Compound	Symmetry	Theory	Calculated bandgap energy [eV]
CuNi6S8	R-3	HSE06	0.00
PuNbO6	#148	HSE06	2.29